Formula; Symmetry; System; Method; Remark; Result
CdBeSe2; P-4m2; neutral fluorine in an interstitial position, 32-site supercell, all Δμ = 0 relative to the elemental phases; PET-MAD-S 1.6 (machine-learned potential); -; formation energy -2.93 eV
GaPd2Mn; I4/mmm; (100) facet, thickness t = 4.0 Å; PBEsol; -; calculated band gap 0.00 eV
Ga2Sn2Bi; I4/mmm; -; PBEsol; -; volume 24.5 Å³ per atom
Pb4SnS2Se3; R-3m; -; r2SCAN; doubtful; hole mass (harmonic mean over directions) 0.128 m_e
Pd4Te; P-421c; (001) facet, thickness t = 14.4 Å; vdW-DF2; -; density of states within about 0.2 eV of the Fermi level 0.624 states/eV per atom
TaMg2N3; C2/c; -; HSE06; -; "calculated smallest direct gap 3.475 eV; hole mass (harmonic mean over directions) 0.589 m_e"
W2HfO8; P-3m1; two-dimensional (2D) nanosheet, 1-layer-thick film; rVV10; -; cleavage energy 0.54 J/m²
Pt4B; R-3m; (0001) surface, 15.8 Å film; vdW-DF3-opt2; doubtful: it includes the strain energy of another functional's geometry; surface energy 1.58 J/m²